LAK on r2SCAN geometries gives a Ga atom (neighbours O at 1.82, 1.87 and 1.91 Å; nearest metal Zn at 2.61 Å; 3.89 Å from the defect) with the most spin in its sphere at an O vacancy holding one H (charge 0; as H on metal; the missing O was bonded to 1 In, 1 Ga and 2 Zn; nearest metals Zn at 1.7 Å, Zn at 1.9 Å, Ga at 2.2 Å, In at 2.4 Å and Ga at 3.5 Å) in amorphous indium gallium zinc oxide with an atomic ratio of In:Ga:Zn = 1:4:1 (remark: not checked against measurements; a learned potential made the glass; the isotropic part lacks core polarization; this form is never the stable one in HSE06) an isotropic component of the ⁶⁹Ga hyperfine coupling tensor of 1770 MHz, a ⁶⁹Ga principal hyperfine coupling (smallest in magnitude) of 1696 MHz, an intermediate-magnitude principal value of the ⁶⁹Ga hyperfine tensor of 1698 MHz and a largest-magnitude ⁶⁹Ga A-tensor principal component of 1916 MHz.
r2SCAN predicts that a Ga atom (neighbours O at 1.77, 1.79 and 1.82 Å; nearest metal Ga at 3.04 Å; 2.17 Å from the defect) at an O vacancy (charge +1; the missing O was bonded to 2 Ga and 1 Zn; nearest metals Ga at 1.9 Å, Zn at 2.0 Å, Ga at 2.2 Å, Ga at 3.7 Å and Zn at 3.9 Å) in amorphous indium gallium zinc oxide with an atomic ratio of In:Ga:Zn = 1:3:2 (remark: not checked against measurements; a learned potential made the glass; this method's Ga and In couplings were 30 to 70% too small in two measured radicals; the isotropic part lacks core polarization; this form is never the stable one in HSE06) has an isotropic component of the ⁶⁹Ga hyperfine coupling tensor of 110 MHz, a ⁶⁹Ga principal hyperfine coupling (smallest in magnitude) of 95.0 MHz, an intermediate-magnitude principal value of the ⁶⁹Ga hyperfine tensor of 98.0 MHz and a largest-magnitude ⁶⁹Ga A-tensor principal component of 136 MHz.
LAK on r2SCAN geometries predicts that a Ga atom (neighbours O at 1.78, 1.85, 1.86 and 1.88 Å; nearest metal Ga at 3.05 Å; 2.3 Å from the defect) at an O vacancy holding two H (charge +1; as unbonded H and H on metal; the missing O was bonded to 3 Ga; nearest metals Ga at 1.7 Å, Ga at 2.1 Å, Ga at 2.5 Å, Ga at 3.0 Å and Ga at 3.4 Å) in a-GaZnO (Ga:Zn = 5:1) (remark: a learned potential made the glass; the isotropic part lacks core polarization; this form is never the stable one in HSE06) has an isotropic component of the ⁶⁹Ga hyperfine coupling tensor of -115 MHz, a ⁶⁹Ga principal hyperfine coupling (smallest in magnitude) of -110 MHz, an intermediate-magnitude principal value of the ⁶⁹Ga hyperfine tensor of -116 MHz and a largest-magnitude ⁶⁹Ga A-tensor principal component of -118 MHz.
r2SCAN gives a Ga atom (neighbours O at 1.79, 1.87 and 1.87 Å; nearest metal Zn at 2.76 Å; 1.72 Å from the defect) with the most spin in its sphere at an O vacancy (charge +1; the missing O was bonded to 2 Ga and 1 Zn; nearest metals Ga at 1.7 Å, Zn at 1.9 Å, In at 2.8 Å, Ga at 2.8 Å and In at 3.4 Å) in amorphous InGaZnO4 (remark: not checked against measurements; a learned potential made the glass; this method's Ga and In couplings were 30 to 70% too small in two measured radicals; the isotropic part lacks core polarization; this form is never the stable one in HSE06) an isotropic component of the ⁶⁹Ga hyperfine coupling tensor of 1423 MHz, a ⁶⁹Ga principal hyperfine coupling (smallest in magnitude) of 1350 MHz, an intermediate-magnitude principal value of the ⁶⁹Ga hyperfine tensor of 1352 MHz and a largest-magnitude ⁶⁹Ga A-tensor principal component of 1566 MHz.
LAK on r2SCAN geometries predicts that a Ga atom (neighbours O at 1.81, 1.82, 1.85 and 1.91 Å; nearest metal Zn at 2.97 Å; 4.33 Å from the defect) at an O vacancy (charge +1; the missing O was bonded to 3 Ga; nearest metals Ga at 1.6 Å, Ga at 1.9 Å, Ga at 2.7 Å, Zn at 3.2 Å and Zn at 3.2 Å) in a-GaZnO (Ga:Zn = 1:1) (remark: not checked against measurements; a learned potential made the glass; the isotropic part lacks core polarization; this form is never the stable one in HSE06) has an isotropic component of the ⁶⁹Ga hyperfine coupling tensor of 22.6 MHz, a ⁶⁹Ga principal hyperfine coupling (smallest in magnitude) of 20.0 MHz, an intermediate-magnitude principal value of the ⁶⁹Ga hyperfine tensor of 20.8 MHz and a largest-magnitude ⁶⁹Ga A-tensor principal component of 27.2 MHz.
HSE06 on r2SCAN geometries gives a Ga atom (neighbours O at 1.86, 1.86, 1.89 and 1.89 Å; H at 2.07 Å; nearest metal In at 2.98 Å; 2.07 Å from the defect) at interstitial H (charge 0; as H on metal; nearest metals Ga at 2.1 Å, Ga at 2.1 Å, Ga at 2.6 Å, Ga at 3.0 Å and Ga at 3.1 Å) in a-InGaO (In:Ga = 1:5) (remark: a learned potential made the glass; this method's Ga and In couplings were 30 to 70% too small in two measured radicals; the isotropic part lacks core polarization; this form is never the stable one in HSE06) an isotropic component of the ⁶⁹Ga hyperfine coupling tensor of -131 MHz, a ⁶⁹Ga principal hyperfine coupling (smallest in magnitude) of -120 MHz, an intermediate-magnitude principal value of the ⁶⁹Ga hyperfine tensor of -135 MHz and a largest-magnitude ⁶⁹Ga A-tensor principal component of -138 MHz.
LAK on r2SCAN geometries gives a Ga atom (neighbours O at 1.84, 1.87 and 1.90 Å; nearest metal Ga at 3.07 Å; 1.71 Å from the defect) with the most spin in its sphere at an O vacancy holding one H (charge 0; as H on metal; the missing O was bonded to 3 Ga; nearest metals Ga at 1.7 Å, Ga at 1.9 Å, Ga at 2.5 Å, Ga at 3.3 Å and Ga at 3.3 Å) in a-Ga2O3 (remark: not checked against measurements; a learned potential made the glass; the isotropic part lacks core polarization; this form is never the stable one in HSE06) an isotropic component of the ⁶⁹Ga hyperfine coupling tensor of 4187 MHz, a ⁶⁹Ga principal hyperfine coupling (smallest in magnitude) of 4096 MHz, an intermediate-magnitude principal value of the ⁶⁹Ga hyperfine tensor of 4097 MHz and a largest-magnitude ⁶⁹Ga A-tensor principal component of 4367 MHz.
r2SCAN predicts that a Ga atom (neighbours O at 1.80, 1.82 and 1.86 Å; nearest metal Ga at 2.83 Å; 1.83 Å from the defect) at an O vacancy (charge +1; the missing O was bonded to 3 Ga; nearest metals Ga at 1.8 Å, Ga at 1.8 Å, Ga at 2.4 Å, Ga at 3.3 Å and Zn at 3.4 Å) in amorphous indium gallium zinc oxide with an atomic ratio of In:Ga:Zn = 1:2:1 (remark: not checked against measurements; a learned potential made the glass; this method's Ga and In couplings were 30 to 70% too small in two measured radicals; the isotropic part lacks core polarization; this form is never the stable one in HSE06) has an isotropic component of the ⁶⁹Ga hyperfine coupling tensor of 488 MHz, a ⁶⁹Ga principal hyperfine coupling (smallest in magnitude) of 442 MHz, an intermediate-magnitude principal value of the ⁶⁹Ga hyperfine tensor of 446 MHz and a largest-magnitude ⁶⁹Ga A-tensor principal component of 575 MHz.